{"formula": "CaCd7Al4As4S8", "sg": "R3m", "xc": "r²SCAN+rVV10", "net magnetization [Bohr magnetons per atom]": 0.0}